DFT results

Formula; Symmetry; experiment; Functional; Remark; E_f [eV atom⁻¹]
tetragonal PbMg₄SeTe₄; I4/mmm, #139; -; LDA; doubtful: it includes the strain energy of another functional's geometry; -0.8
monoclinic K₂BaSrI₆; C2/m, #12; -; r2SCAN+rVV10+SOC; -; -2.1
hexagonal KScPo₂; P6₃/mmc, #194; -; PBEsol; -; -1.0
hexagonal Ta₄AlC₂As; P-6m2, #187; -; LDA; -; -0.6
CaAg2Cu4; I4/mmm; -; HSE06; doubtful: it includes the strain energy of another functional's geometry; 0.0
InGa3O6; Cm; -; SOGGA; -; -1.8
AuIn; I41/amd; AuIn (phase not stated): formation enthalpy = -10.8 kcal/mol (298.15 K); PBEsol; -; -0.1
rhombohedral LaHfAs₂; R-3m, #166; -; PBEsol; -; -1.3
corundum-type Mn2O3; R-3c; Mn2O3 (cubic, Ia-3): formation enthalpy = -958 kJ/mol (298 K); LAK; doubtful: it includes the strain energy of another functional's geometry; -2.1
rhombohedral CdHfO₃ (cadmium hafnate); R-3, #148; -; r2SCAN+rVV10; -; -2.8
cubic ScTiMn₄; F-43m, #216; -; MS1; doubtful; -0.1
tetragonal BaCoNiP₂; I-4m2, #119; -; HSE06; -; -0.8
monoclinic Au₂Al₂SeS₃; C2, #5; -; optB88-vdW; -; -0.7
cubic YScZnNi; F-43m, #216; -; r²SCAN; -; -0.4
Sc2HfS4; Cmmm; -; HSE06; -; -2.0
orthorhombic TaVNi₆; Cmmm, #65; -; SCAN; doubtful: it includes the strain energy of another functional's geometry; -0.3
tetragonal Ti₂Pt₂Au₂InAl; P-4m2, #115; -; MACE-MPA-0 (machine-learned potential); -; -0.6
BaMg6Al2; P4/mmm; -; PBEsol+D3(BJ); -; -0.1
trigonal SrLuPt₂Ga₂; P-3m1, #164; -; r2SCAN+SOC; -; -1.0
tetragonal Ti₃RhNi₂; P4/mmm, #123; -; RPA@r2SCAN; -; -0.5
rhombohedral In₄NP₃; R3m, #160; -; PBEsol; -; 0.0
cubic CsRbSiH₆; F-43m, #216; -; OFR2; -; -0.3
rhombohedral Mg₂Zn₃Al; R-3m, #166; -; PET-OMAD-S (machine-learned potential); -; -0.1
Be4GeSn; R-3m; -; PBEsol; -; 0.4